{"compound": "amorphous Si3N4 film surface (4.3 NH2/nm² and 4.3 NH/nm²) against amorphous SiO2 film surface (4.1 OH/nm²)", "system": "initial uptake of tetraisopropoxohafnium with no inhibitor, p_precursor = 10 Pa", "method": "transition-state theory on ωB97M-V//r2SCAN+rVV10 (no better than guessing on published processes)", "remark": "r2SCAN+rVV10 missed its lab check on sticking probabilities; first steps on ideal surfaces, not a film's selectivity; one patch of a glass that a learned potential made; the slab has a lower form; this approach missed its lab check on selectivity", "difference in log10 uptake rate between Si3N4 and SiO2 (150 °C, first minus second)": 0.0, "difference in log10 uptake rate between Si3N4 and SiO2 (250 °C, first minus second)": 0.0, "difference in log10 uptake rate between Si3N4 and SiO2 (350 °C, first minus second)": -0.3}